Compound & Case & Theory & Remark & σ_peak (O K-edge absorption, 1st of 2 peaks) [Mb] & Oxygen K-edge photoabsorption cross section at peak 2 of 2 [Mb] \\
\hline
a-InGaZnO (In:Ga:Zn = 2:1:3) & O atom (of a hydroxyl; neighbours Zn at 2.05 Å (which has 4 O), In at 2.20 Å (6 O), In at 2.50 Å (6 O); H at 0.970 Å; 0.97 Å from the defect) at interstitial H (charge +1; as a hydroxyl; nearest metals Zn at 2.4 Å, In at 2.5 Å, Zn at 2.7 Å, In at 2.7 Å and Ga at 3.0 Å), smeared by 1 eV, energy axis anchored to the peak position measured for ZnO & r2SCAN with a full core hole & not checked against measurements; a learned potential made the glass; includes a lasting rearrangement of the glass & 1.33 & 0.78 \\